r²SCAN gives Mn substituting for Ga adjacent to Si substituting for Ga in wurtzite GaN (charge 0, Cs symmetry, local vibrational mode: the 6th highest of 8, in a phonon gap) (remark: its lab check passed, but had no case like this) an isotopic shift Δν in the harmonic approximation (³⁰Si relative to ²⁸Si at the Si atom of the defect) of -5.7 1/cm.
binary-encounter-Bethe (BEB) theory on G0W0 levels//ωB97X-D3(BJ) gives gaseous NiOF (name: fluorooxonickel) (remark: not checked against measurements) a total electron ionization cross section at 200 eV of 5.79 Å², a total electron ionization cross section at 500 eV of 4.05 Å² and a total electron ionization cross section at 1000 eV of 2.66 Å².
r²SCAN on PBEsol geometries gives amorphous solid Ru72Si18N10 (melt-quenched) (remark: a learned potential made the glass) a Fermi-level density of states of 0.77 states/(eV atom).
r²SCAN gives Bi substituting for La in hexagonal La2O3 (P-3m1) (net spin 0 μB at charge 0 and 1 μB at charge -1, in a metastable form at charge 0) (remark: one charge is never the lowest (negative U); this method missed its lab check) a trap level E_t − E_v (-1/0) of 3.32 eV and a trap depth E_c − E_t (-1/0) of 0.91 eV.
transition-state theory on RPBE with r²SCAN+rVV10's prefactor predicts that a single Mn adatom on Pt(111) under 1.5% of biaxial compression (remark: not checked against measurements) has an adatom hop rate per path along the easy diffusion direction at 25 °C of 1.2e+10 s⁻¹, an adatom hop rate per path along the easy diffusion direction at 100 °C of 3.5e+10 s⁻¹ and an adatom hop rate per path along the easy diffusion direction at 250 °C of 1.2e+11 s⁻¹.
r²SCAN gives a Zn atom (bonded to 4 O at 1.91 to 2.15 Å) in non-crystalline In-Zn oxide of metal composition In:Zn = 5:1 (defect-free, quenched sample 6) (remark: such values missed their lab check; a learned potential made the glass) a ⁶⁷Zn NQCC (C_Q) of 21.3 MHz and an asymmetry parameter η of the electric field gradient tensor of 0.48.
r²SCAN+rVV10 predicts that Pd(111) + 11.4 O/nm² (adsorbed on the bare surface) (0.79 nm² cell) (remark: a rebuilt layer, which a real surface needn't reach; its electronic state is in doubt; r2SCAN+rVV10's magnetism here may be an artefact; this method missed its lab check on level shifts) has a surface work function of 6.36 eV and a ΔWF vs. unmodified surface of 1.10 eV.
rev-vdW-DF2 gives a bilayer of PtSSe (S-Pt-Se from the bottom) on PtSSe (Se-Pt-S from the bottom) in AcB AcB stacking (sites lettered from the bottom, anions in capitals) (remark: not checked against measurements) an in-plane rigid-layer mode frequency of 32.0 1/cm and an interlayer breathing mode of rigid layers of 31.2 1/cm.